DFT results

Compound	Case	Theory	Remark	Result
hydrogenated amorphous silicon carbide (a-SiC:H, 42 at.% H, Si40C44H60 cell)	reaction Si-C + CH3OH → Si-OCH3 + H-C of one molecule with one Si-C bond, at one 1.88 Å bond picked for a low transition state, with the attacked Si bonded to 4 C, and the leaving C to 4 Si at angles of 85°, 119° and 137° to the bond, in the product	r²SCAN+rVV10	the glass is a bond-switching model; other bonds change too; the attacked bond doesn't fully break	Bader charge of the attacked Si 2.75 e; Bader charge of the leaving C -2.27 e; Bader charge of the molecule's O -1.38 e; Bader charge of the transferred H 0.11 e
amorphous La2Si2O7 network	reaction Si-O + CH3OH → Si-OCH3 + H-O of one molecule with one Si-O bond, pre-reaction complex at a representative 1.66 Å Si–O bond, attacked Si coordinated by 4 O, leaving O by 2 Si at 118° to that bond	r²SCAN+rVV10	a learned potential made the glass; other bonds change too	Bader charge of the attacked Si 3.22 e; Bader charge of the leaving O -1.64 e; Bader charge of the molecule's O -1.20 e; Bader charge of the transferred H 0.62 e
organosilicate glass (SiCOH) with one methyl group to three Si (modelled as Si30C10O55H30)	reaction Si-O + H2S → Si-SH + H-O of one molecule with one Si-O bond, at one 1.62 Å bond picked as typical, with the attacked Si bonded to 4 O, and the leaving O to 2 Si at an angle of 136° to the bond, before the molecule comes	r²SCAN+rVV10	the glass is a bond-switching model	Bader charge of the attacked Si 3.27 e; Bader charge of the leaving O -1.63 e
a-SiOₓ (x = 1.5, Si44O66 model)	reaction Si-Si + HCl → Si-Cl + H-Si of one molecule with one Si-Si bond, at one 2.31 Å bond picked as typical, with the attacked Si bonded to 1 O and 3 Si, and the leaving Si to 3 O and 1 Si at angles of 105°, 111° and 116° to the bond, before the molecule comes	r²SCAN+rVV10	the glass is a bond-switching model	Bader charge of the attacked Si 1.27 e; Bader charge of the leaving Si 2.32 e
a-SiOₓ (x = 1.75, Si40O70 model)	reaction Si-O + HCl → Si-Cl + H-O of one molecule with one Si-O bond, at one 1.65 Å bond picked for a low transition state, with the attacked Si bonded to 3 O and 1 Si, and the leaving O to 2 Si at an angle of 135° to the bond, in the product	r²SCAN+rVV10	the glass is a bond-switching model	Bader charge of the attacked Si 2.26 e; Bader charge of the leaving O -1.49 e; Bader charge of the molecule's Cl -0.74 e; Bader charge of the transferred H 0.68 e
amorphous SiO2 with one OH group to six Si (modelled as Si36O75H6)	reaction Si-O + HBr → Si-Br + H-O of one molecule with one Si-O bond, at one 1.59 Å bond picked as typical, with the attacked Si bonded to 4 O, and the leaving O to 2 Si at an angle of 172° to the bond, at the transition state	r²SCAN+rVV10	the glass is a bond-switching model; the attacked bond doesn't fully break	Bader charge of the attacked Si 3.19 e; Bader charge of the leaving O -1.55 e; Bader charge of the molecule's Br -0.66 e; Bader charge of the transferred H 0.70 e
PSG with a cation fraction P/(P + Si) of 1/9 (model Si32P4O74)	reaction Si-O + CH3OH → Si-OCH3 + H-O of one molecule with one Si-O bond, one 1.61 Å bond taken as typical, in a 162° Si–O–Si linkage with 4 O on the attacked Si and 2 Si on the leaving-group O, on reaching the transition state	r²SCAN+rVV10	the glass is a bond-switching model	Bader charge of the attacked Si 3.26 e; Bader charge of the leaving O -1.50 e; Bader charge of the molecule's O -1.36 e; Bader charge of the transferred H 0.65 e
amorphous silicon oxycarbide with 9% C and no H (modelled as Si42C10O64)	reaction Si-C + HCl → Si-Cl + H-C of one molecule with one Si-C bond, at one 1.88 Å bond picked for a low product, with the attacked Si bonded to 3 O and 1 C, and the leaving C to 4 Si at angles of 108°, 110° and 128° to the bond, at the transition state	r²SCAN+rVV10	the glass is a bond-switching model; other bonds change too; the highest of 2 saddles	Bader charge of the attacked Si 3.14 e; Bader charge of the leaving C -2.47 e; Bader charge of the molecule's Cl -0.55 e; Bader charge of the transferred H 0.27 e
Si28B6P4O75 model of BPSG with three B and two P for every 14 Si	reaction Si-O + H2S → Si-SH + H-O of one molecule with one Si-O bond, at one 1.66 Å bond picked for a low transition state, with the attacked Si bonded to 4 O, and the leaving O to 1 P and 1 Si at an angle of 123° to the bond, in the product	r²SCAN+rVV10	the glass is a bond-switching model; other bonds change too	Bader charge of the attacked Si 3.12 e; Bader charge of the leaving O -1.45 e; Bader charge of the molecule's S -0.70 e; Bader charge of the transferred H 0.68 e
amorphous SiO2 of ordinary density, built by bond switching	reaction Si-O + HCl → Si-Cl + H-O of one molecule with one Si-O bond, at one 1.64 Å bond picked for a low transition state, with the attacked Si bonded to 4 O, and the leaving O to 2 Si at an angle of 113° to the bond, with the molecule beside it, before it reacts	r²SCAN+rVV10	the glass is a bond-switching model	Bader charge of the attacked Si 3.25 e; Bader charge of the leaving O -1.64 e; Bader charge of the molecule's Cl -0.33 e; Bader charge of the transferred H 0.33 e
a-SiOCN (11 at.% H, Si40O40N18C10H14 supercell)	reaction Si-C + CH3OH → Si-OCH3 + H-C of one molecule with one Si-C bond, at one 1.91 Å bond picked for a low transition state, with the attacked Si bonded to 1 O and 3 C, and the leaving C to 4 Si at angles of 106°, 107° and 122° to the bond, in the product	r²SCAN+rVV10	the glass is a bond-switching model	Bader charge of the attacked Si 2.95 e; Bader charge of the leaving C -2.22 e; Bader charge of the molecule's O -1.38 e; Bader charge of the transferred H 0.07 e
amorphous Hf2Si2O5N2 network	reaction Si-O + NH3 → Si-NH2 + H-O of one molecule with one Si-O bond, in the product formed at one bond taken as typical, 1.59 Å long, attacked Si 4-fold coordinated by O, leaving O attached to 1 Si and 1 Hf at 129° from the bond	r²SCAN+rVV10	a learned potential made the glass; other bonds change too	Bader charge of the attacked Si 3.21 e; Bader charge of the leaving O -1.43 e; Bader charge of the molecule's N -1.66 e; Bader charge of the transferred H 0.66 e
hydrogenated amorphous silicon, with 10% H (modelled as H12Si108)	reaction Si-H + CH3OH → Si-OCH3 + H2 of one molecule with one Si-H bond, at one 1.5 Å bond picked for a low transition state, with the attacked Si bonded to H at 1.50, Si at 2.35, Si at 2.45 and Si at 2.49 Å, and the leaving H to 1 Si, with the molecule beside it, before it reacts	r²SCAN+rVV10	a learned potential made the glass	Bader charge of the attacked Si 0.62 e; Bader charge of the leaving H -0.62 e; Bader charge of the molecule's O -1.18 e; Bader charge of the transferred H 0.60 e
amorphous MgSiO3 network	reaction Si-O + H2 → Si-H + H-O of one molecule with one Si-O bond, site: 1.73 Å Si–O bond (typical), attacked Si CN 4 (O), leaving O with 2 Si and 1 Mg neighbours at 94° and 158° to the bond, molecule present, not yet reacted	r²SCAN+rVV10	a learned potential made the glass	Bader charge of the attacked Si 3.21 e; Bader charge of the leaving O -1.66 e; Bader charge of the molecule's attacking H 0.02 e; Bader charge of the transferred H -0.06 e
amorphous HfSiO4 network	reaction Si-O + HBr → Si-Br + H-O of one molecule with one Si-O bond, at one 1.61 Å bond picked for a low transition state, with the attacked Si bonded to 4 O, and the leaving O to 1 Si and 1 Hf at an angle of 109° to the bond, before the molecule comes	r²SCAN+rVV10	a learned potential made the glass	Bader charge of the attacked Si 3.23 e; Bader charge of the leaving O -1.46 e
amorphous Al2SiO5 network	reaction Si-O + H2 → Si-H + H-O of one molecule with one Si-O bond, at one 1.57 Å bond picked for a low transition state, with the attacked Si bonded to 4 O, and the leaving O to 1 Si and 1 Al at an angle of 147° to the bond, before the molecule comes	r²SCAN+rVV10	a learned potential made the glass	Bader charge of the attacked Si 3.24 e; Bader charge of the leaving O -1.62 e
silicon-rich hydrogenated amorphous silicon nitride (SiN:H) with 13% H (modelled as Si52N56H16)	reaction Si-Si + NH3 → Si-NH2 + H-Si of one molecule with one Si-Si bond, at one 2.37 Å bond picked for a low product, with the attacked Si bonded to 3 N and 1 Si, and the leaving Si to 3 N and 1 Si at angles of 98°, 98° and 117° to the bond, with the molecule beside it, before it reacts	r²SCAN+rVV10	the glass is a bond-switching model; other bonds change too	Bader charge of the attacked Si 2.33 e; Bader charge of the leaving Si 2.21 e; Bader charge of the molecule's N -1.41 e; Bader charge of the transferred H 0.48 e